DFT results

- MoIr3 (P63/mmc), -0.75% biaxial strain in the (0001) plane: PET-OMat-S (machine-learned potential) energy relative to the unstrained structure 3.128 meV per atom, direction-averaged in-plane stress σ_ip (positive for tension) -5.115 GPa
- rhombohedral CdZn₄S₅ (R3m), +3.6% shear, axes [0001] and [112̄0]: Stillinger-Weber (force field) energy relative to the unstrained structure 2.132 meV per atom, shear stress τ 0.932 GPa
- orthorhombic SnSi₃ (Pmmn), -2.25% biaxial strain in (010), no Poisson relaxation: PET-OMat-S (machine-learned potential) energy relative to the unstrained structure 13.60 meV per atom, direction-averaged in-plane stress σ_ip (positive for tension) -4.253 GPa
- rhombohedral Na₂TaBiO₆ (R3), biaxial ε_∥ = -0.8%, (0001) plane: rev-vdW-DF2 energy relative to the unstrained structure 1.186 meV per atom, direction-averaged in-plane stress σ_ip (positive for tension) -1.724 GPa
- Mg3BN3 (P4/mmm), +2.4% uniaxial strain along [110]: GGA-PBEsol energy relative to the unstrained structure 2.515 meV per atom, uniaxial normal stress (compression negative) 3.147 GPa
- orthorhombic CdHg₂ZnTeS₃ (Amm2), +2.25% shear, axes [010] and [001]: r²SCAN energy relative to the unstrained structure 1.155 meV per atom, shear stress τ 0.624 GPa
- wurtzite ZnTe, biaxial ε_∥ = +2.4%, (101̄0) plane: PET-MAD-S 1.6 (machine-learned potential) energy relative to the unstrained structure 9.396 meV per atom, direction-averaged in-plane stress σ_ip (positive for tension) 2.126 GPa
- monoclinic CdHg₃O₄ (Pm), biaxial ε_∥ = -2%, (010) plane: BEEF-vdW energy relative to the unstrained structure 5.493 meV per atom, direction-averaged in-plane stress σ_ip (positive for tension) -2.649 GPa
- β-Si₃N₄ (P6₃/m), -2.25% uniaxial strain parallel to [112̄0]: r²SCAN energy relative to the unstrained structure 5.599 meV per atom, uniaxial normal stress (compression negative) -7.555 GPa
- zinc-blende AlN, +2.25% shear, axes [110] and [001]: r²SCAN energy relative to the unstrained structure 3.268 meV per atom, shear stress τ 4.467 GPa
- ε-Ti₂N, -3% biaxial strain in (110), no Poisson relaxation: MACE-MPA-0 (machine-learned potential) energy relative to the unstrained structure 40.22 meV per atom, direction-averaged in-plane stress σ_ip (positive for tension) -18.95 GPa
- wurtzite CdTe, biaxial ε_∥ = +1.5%, (112̄0) plane: PET-OMat-S (machine-learned potential) energy relative to the unstrained structure 2.741 meV per atom, direction-averaged in-plane stress σ_ip (positive for tension) 0.809 GPa
- cubic MgTe (F4̄3m), -1% uniaxial strain parallel to [110]: r²SCAN energy relative to the unstrained structure 0.416 meV per atom, uniaxial normal stress (compression negative) -0.395 GPa
- rhombohedral Na₂TlInF₆ (R3), +3% shear, axes [0001] and [112̄0]: SevenNet-0 (machine-learned potential) energy relative to the unstrained structure 0.550 meV per atom, shear stress τ 0.343 GPa
- rhombohedral CsCu₂BiCl₆ (R3̄), -1% uniaxial strain parallel to [0001]: r²SCAN energy relative to the unstrained structure 0.063 meV per atom, uniaxial normal stress (compression negative) -0.059 GPa
- tetragonal YScV₂O₈ (I4̄), biaxial ε_∥ = +1.5%, (001) plane: r²SCAN energy relative to the unstrained structure 4.658 meV per atom, direction-averaged in-plane stress σ_ip (positive for tension) 4.346 GPa
- orthorhombic WNi₂ (Immm), biaxial ε_∥ = -1%, (001) plane: SevenNet-0 (machine-learned potential) energy relative to the unstrained structure 2.993 meV per atom, direction-averaged in-plane stress σ_ip (positive for tension) -3.804 GPa
- trigonal Ga₃AlN₄ (P3m1), biaxial ε_∥ = -2.4%, (0001) plane: vdW-DF3-opt2 energy relative to the unstrained structure 18.45 meV per atom, direction-averaged in-plane stress σ_ip (positive for tension) -11.18 GPa
- monoclinic CsH₂N (Cm), biaxial ε_∥ = +1%, (100) plane: GGA-PBEsol energy relative to the unstrained structure 0.207 meV per atom, direction-averaged in-plane stress σ_ip (positive for tension) 0.174 GPa
- tetragonal MgZnS₂ (P4̄m2), biaxial ε_∥ = -1%, (001) plane: PET-OMat-S (machine-learned potential) energy relative to the unstrained structure 0.972 meV per atom, direction-averaged in-plane stress σ_ip (positive for tension) -0.727 GPa
- rhombohedral In₂Al₂As₃Sb (R3m), +2% uniaxial strain parallel to [11̄00]: r²SCAN energy relative to the unstrained structure 2.785 meV per atom, uniaxial normal stress (compression negative) 1.673 GPa
- cubic YAlF₆ (Fm3̄m), +3% biaxial strain in (001), no Poisson relaxation: revTPSS energy relative to the unstrained structure 18.47 meV per atom, direction-averaged in-plane stress σ_ip (positive for tension) 6.599 GPa
- chalcopyrite ZnGeP2 (I-42d), -1.5% biaxial strain in the (001) plane: SCAN energy relative to the unstrained structure 4.475 meV per atom, direction-averaged in-plane stress σ_ip (positive for tension) -2.341 GPa
- rhombohedral CdZnSe₂ (R3m), biaxial ε_∥ = +1%, (0001) plane: SevenNet-l3i5 (machine-learned potential) energy relative to the unstrained structure 1.392 meV per atom, direction-averaged in-plane stress σ_ip (positive for tension) 0.830 GPa
- rutile SnO₂ (P4₂/mnm), -3.6% biaxial strain in (100), no Poisson relaxation: GGA-PBEsol energy relative to the unstrained structure 47.62 meV per atom, direction-averaged in-plane stress σ_ip (positive for tension) -17.11 GPa
- tetragonal YZrIr₂Al (I4̄m2), uniaxial strain ∥ [001]: +2.4%, transverse dimensions constant: PET-OMat-S (machine-learned potential) energy relative to the unstrained structure 7.655 meV per atom, uniaxial normal stress (compression negative) 4.974 GPa
- InGa3AlN5 (R3m), +1.6% biaxial strain in the (0001) plane: GFN1-xTB (tight binding) energy relative to the unstrained structure 3.977 meV per atom, direction-averaged in-plane stress σ_ip (positive for tension) 2.835 GPa
- YSc2AlN4 (R-3m), +1.6% biaxial strain in the (10-10) plane: GGA-PBEsol energy relative to the unstrained structure 7.337 meV per atom, direction-averaged in-plane stress σ_ip (positive for tension) 6.364 GPa
- CsCl-type CoSi (Pm3̄m), biaxial ε_∥ = -1.5%, (001) plane: PET-OMat-S (machine-learned potential) energy relative to the unstrained structure 0.121 meV per atom, direction-averaged in-plane stress σ_ip (positive for tension) 0.042 GPa
- α-Sb₂Te₃, uniaxial strain ∥ [11̄00]: +1.6%, transverse dimensions constant: r2SCAN+D3(BJ) energy relative to the unstrained structure 1.956 meV per atom, uniaxial normal stress (compression negative) 1.185 GPa
- triclinic In₅GaAl₂O₁₂ (P1), biaxial ε_∥ = +1%, (100) plane: GGA-PBEsol energy relative to the unstrained structure 1.716 meV per atom, direction-averaged in-plane stress σ_ip (positive for tension) 2.361 GPa
- monoclinic Hg₂Cd₂Se₃Te (Pm), +1.5% biaxial strain in (100), no Poisson relaxation: r²SCAN energy relative to the unstrained structure 4.419 meV per atom, direction-averaged in-plane stress σ_ip (positive for tension) 1.487 GPa